First-principles data

## oxygen at the coincidence-lattice interface of aluminum (111) with the titanium-terminated (111) face of TiN, one solute per 0.90 nm² of interface, lattice-matched at 13:12 surface cells with a 16.1° twist, mismatch strain of -1.7% and -1.7% taken up by TiN
RPBE results
remark: not checked against measurements; an idealized interface, with no sites tried inside the TiN
impurity segregation energy at the preferred site with respect to an interstitial position in bulk Al (negative = exothermic): -0.42 eV